{"compound": "Si diffusion in bulk fcc Rh", "method": "DFT-r2SCAN", "remark": "this method missed its lab check", "E(substitutional Si) − E(most stable Si state there) [eV]": 0.00, "substitutional silicon–rhodium vacancy pair energy relative to the most stable silicon state there [eV]": 1.71}
{"compound": "Si diffusion along the coincidence interface of Ir(111) with N-terminated TiN(111)", "system": "matched at 16:13 surface cells, rotated by 13.9°, TiN strained by 0.8% and 0.8%", "method": "DFT-PBEsol", "remark": "the same calculation in r2SCAN missed its lab check; an idealized interface", "E(substitutional Si) − E(most stable Si state there) [eV]": 0.00, "substitutional silicon–iridium vacancy pair energy relative to the most stable silicon state there [eV]": 0.93, "ΔE of the Si interstitial or interstitialcy vs. the most stable Si configuration there [eV]": 0.07}
{"compound": "diffusion of Si along the W(110)–TiN(111) coincidence boundary, TiN being N-terminated", "system": "commensurate 14:13 interface supercell, rotated 0.8°, TiN strained 0.8%/-2.2%", "method": "DFT-PBEsol", "remark": "the same calculation in r2SCAN missed its lab check; an idealized interface", "E(substitutional Si) − E(most stable Si state there) [eV]": 0.00, "substitutional silicon–tungsten vacancy pair energy relative to the most stable silicon state there [eV]": 1.05}
{"compound": "diffusion of Si along the Ru(0001)–TiN(111) coincidence boundary, TiN being N-terminated", "system": "commensurate 16:13 interface supercell, rotated 13.9°, TiN strained 0.3%/0.3%", "method": "DFT-PBEsol", "remark": "the same calculation in r2SCAN missed its lab check; an idealized interface", "E(substitutional Si) − E(most stable Si state there) [eV]": 0.00, "substitutional silicon–ruthenium vacancy pair energy relative to the most stable silicon state there [eV]": 1.06}